The Ga–Si complex (Ga_Al–Si_Al) in alpha-Al2O3 [R-3c] (charge -1, C3 symmetry) was studied in RPBE at r²SCAN's lattice, where its ⟨d(Si–O)⟩ over 6 O neighbors of the defect Si equals 1.818 Å.